Computed values

- the aqueous cleavage of the Si-O bond of Si(CH3)2-O in the ring Si(CH3)2O(SiH2O) (a cluster model of a low-k organosilicate) by acid hydrolysis with H3O⁺, 3 further explicit waters, etchant at 1 mol/L, associative path: r²SCAN-D4/SMD//B3LYP-D4 (remark: this method missed its lab check; probably too high, as the hydronium must stay beside the bond) overall free-energy barrier ΔG‡ (25 °C, largest climb from the reactants or any earlier minimum) 48.1 kJ/mol, log10 k (Eyring, per bond, k in s⁻¹, 25 °C, 1 M etchant) 4.4
- aqueous Si-N acid hydrolysis of Si(NH2)3-NH2 (SiN cluster model) with H3O⁺, 2 additional explicit water molecules, 1 M etchant, associative mechanism: PBE0-D3(BJ)/SMD//B3LYP-D4 (remark: this method missed its lab check; ωB97M-V's Si-N barriers are far below those from measured etch rates) overall free-energy barrier ΔG‡ (25 °C, largest climb from the reactants or any earlier minimum) 36.3 kJ/mol, log10 k (Eyring, per bond, k in s⁻¹, 25 °C, 1 M etchant) 6.4
- the aqueous oxidation of the Si-H bond of SiH(SiH3)(OH)-H (a cluster model of silicon) by H2O2, 3 further explicit waters, etchant at 1 mol/L, multistep oxidation: r²SCAN-D4/SMD//B3LYP-D4 (remark: this method missed its lab check) overall free-energy barrier ΔG‡ (25 °C, largest climb from the reactants or any earlier minimum) 68.6 kJ/mol, log10 k (Eyring, per bond, k in s⁻¹, 25 °C, 1 M etchant) 0.8
- breaking of the Si-O bond in a cluster model of SiO2, Si(OH)2F-OSiH3, on reaction with HF2⁻ in the aqueous phase, microsolvated by 6 extra waters, 1 mol/L etchant, associative route, not the most favorable path found: ωB97M-V/C-PCM//B3LYP-D4 (remark: this method missed its lab check) overall free-energy barrier ΔG‡ (25 °C, largest climb from the reactants or any earlier minimum) 42.9 kJ/mol
- breaking of the In-As bond in a cluster model of InAs, In(OH)2(H2O)-AsH2, on reaction with OH⁻ in the aqueous phase, 6 additional explicit solvent waters, etchant standard state 1 mol/L, alternative (non-minimum) pathway, hydrolytic: ωB97M-V/C-PCM//B3LYP-D4 (remark: this method missed its lab check; the vibrations don't confirm a saddle; the metal has fewer neighbors than in many solids, so may react far more easily than its film; the metal may hold too few waters; ωB97M-V's barriers on metals are below measured ones) overall free-energy barrier ΔG‡ (25 °C, largest climb from the reactants or any earlier minimum) 141.0 kJ/mol
- oxidative attack of H2O2 on the Ge–Si bond of the Ge(SiH3)(OH)2–SiH3 cluster model of SiGe in water, no additional explicit water molecules, 1 M etchant, stepwise oxidation: r²SCAN-D4/SMD//B3LYP-D4 (remark: this method missed its lab check; ωB97M-V's barriers for Ge and SiGe are far above those from measured etch rates) overall free-energy barrier ΔG‡ (25 °C, largest climb from the reactants or any earlier minimum) 102.2 kJ/mol, log10 k (Eyring, per bond, k in s⁻¹, 25 °C, 1 M etchant) -5.1
- aqueous cleavage of the Si-O bond of Si(OCH3)2(CH=CH2)-OCH3 by acid hydrolysis with H3O⁺, microsolvated by 3 extra waters, 1 mol/L etchant, associative route, not the most favorable path found: ωB97M-V/SMD//B3LYP-D4 (remark: this method missed its lab check; probably too high, as the hydronium must stay beside the bond) overall free-energy barrier ΔG‡ (25 °C, largest climb from the reactants or any earlier minimum) 77.2 kJ/mol
- the aqueous cleavage of the Si-N bond of Si(NH2)(OH)2-NH2 (a cluster model of silicon nitride) by two HF, 3 further explicit waters, etchant at 1 mol/L, its parts already together, an alternative to the lowest path found, associative path: PBE0-D3(BJ)/SMD//B3LYP-D4 (remark: this method missed its lab check; ωB97M-V's Si-N barriers are far below those from measured etch rates) overall free-energy barrier ΔG‡ (25 °C, largest climb from the reactants or any earlier minimum) 45.1 kJ/mol
- the aqueous cleavage of the Si-Si bond of SiF3-Si(GeH3)3 (a cluster model of SiGe) by water, 3 further explicit waters, in pure water, associative path: PBE0-D3(BJ)/SMD//B3LYP-D4 (remark: this method missed its lab check) overall free-energy barrier ΔG‡ (25 °C, largest climb from the reactants or any earlier minimum) 77.9 kJ/mol, log10 of the per-bond transition state theory rate in s⁻¹ at 25 °C in pure H2O -0.9
- Si–N hydrolysis at SiF2-NH in cyclic SiF2NH(SiH2NH)2 (silicon nitride cluster model, aq, H3PO4-assisted), 3 additional explicit water molecules, 1 M etchant, associative mechanism: PBE0-D3(BJ)/SMD//B3LYP-D4 (remark: this method missed its lab check; ωB97M-V's Si-N barriers are far below those from measured etch rates) overall free-energy barrier ΔG‡ (25 °C, largest climb from the reactants or any earlier minimum) 71.8 kJ/mol, log10 k (Eyring, per bond, k in s⁻¹, 25 °C, 1 M etchant) 0.2
- splitting of Si(CH3)2(NH2)-NHSiH3 (model cluster for SiCN) at its Si–N bond by the HF2⁻ anion together with the NH4⁺ cation in aqueous medium, 3 extra explicit H2O, [preassociated etchant] = 1 M, associative mechanism: r²SCAN-D4/SMD//B3LYP-D4 (remark: this method missed its lab check; probably overstates the barrier, as another protonated group would leave first; ωB97M-V's Si-N barriers are far below those from measured etch rates) overall free-energy barrier ΔG‡ (25 °C, largest climb from the reactants or any earlier minimum) 34.7 kJ/mol, per-bond log10 TST rate (rate in s⁻¹) for 1 M preassociated etchant at T = 25 °C 6.7
- reaction in water in which H2O2, acting with the F⁻ anion, oxidizes the Si–Ge bond of Si(GeH3)2(OH)-GeH3 (a molecular model of SiGe), 3 additional explicit waters, 1 M preassociated etchant, alternative (not the lowest) path, multistep oxidation: r²SCAN-D4/SMD//B3LYP-D4 (remark: this method missed its lab check; rough, as a constrained structure stands in for a saddle; ωB97M-V's barriers for Ge and SiGe are far above those from measured etch rates) overall free-energy barrier ΔG‡ (25 °C, largest climb from the reactants or any earlier minimum) 51.6 kJ/mol